TM predicts that V2SnO6 [#162] ((11-20)-layered antiferromagnetic order) has a maximum atom-resolved spin moment of 0.000 Bohr magnetons.

RS-DDH gives C12H11Cl3CoN6 [#2] a maximum atom-resolved spin moment of 2.578 Bohr magnetons.

BEEF-vdW gives In2VF6 [#12] ((010)-layered antiferromagnetic order) a maximum atom-resolved spin moment of 1.054 Bohr magnetons.

r2SCAN+rVV10 gives lanthanum chromite (LaCrO3) [#167] a maximum atom-resolved spin moment of 2.741 Bohr magnetons. Experimentally, LaCrO3 (perovskite, Pnma) has an ordered moment of 2.8 μB (for Cr).

hybrid DFT (HSE06) predicts that SrCu2AsF8 [#2] has a maximum atom-resolved spin moment of 0.439 Bohr magnetons.

DFT (r2SCAN) predicts that CuAlF5 [#71] has a maximum atom-resolved spin moment of 0.824 Bohr magnetons and a median optical transition energy of 14.74 eV.

hybrid DFT (HSE06) gives GdCdAsO [#129] (biaxially strained by -2.4% in the (001) plane, cell otherwise fixed) a maximum atom-resolved spin moment of 6.848 Bohr magnetons.

MS1 predicts that IrNO2F6 [#65] has a maximum atom-resolved spin moment of 1.308 Bohr magnetons.

DFT (PBEsol) predicts that RbCrS2O8 [P-3] has a maximum atom-resolved spin moment of 2.766 Bohr magnetons.

DFT (r2SCAN) predicts that Mn2FeF9 [#15] has a maximum atom-resolved spin moment of 4.310 Bohr magnetons.

DFT (PBEsol) gives CsNaMnH6 [#216] a maximum atom-resolved spin moment of 3.050 Bohr magnetons, a magnetocrystalline anisotropy energy (positive for an easy axis) of 0.000 meV per atom, a magnetocrystalline anisotropy energy density (positive for an easy axis) of 0.000 MJ/m³ and an orbital moment m_orb of the most strongly magnetic element of -0.003 Bohr magnetons.

hybrid DFT (HSE06) predicts that yttrium chromite (YCrO3) [#62] (remark: not the ground state) has a maximum atom-resolved spin moment of 2.839 Bohr magnetons. In experiments on it, the ordered moment is 3 μB (orthorhombic perovskite, for Cr, neutron diffraction).

PBEsol+U gives CrGaF6 [#147] a maximum atom-resolved spin moment of 2.945 Bohr magnetons.

hybrid DFT (HSE06) predicts that CsVAs2O7 [C2] (+4.5% biaxial strain in the (010) plane) has a maximum atom-resolved spin moment of 1.878 Bohr magnetons.

optB88-vdW gives Ba6Ni5O15 [#155] a maximum atom-resolved spin moment of 1.507 Bohr magnetons.

DFT (r2SCAN) gives LaCmBr3Cl3 [#174] (uniaxially strained by -3% along [11-20]) a maximum atom-resolved spin moment of 6.537 Bohr magnetons.